First-principles data

Task: estimate the MS0 result for ordered Si0.5Ge0.5C [P3m1].
Answer: volume 11.1 Å³/atom

Q: What does GGA-PBEsol give for intermetallic RuCuAl4 [C2/m]?
A: The volume is 13.8 Å³/atom.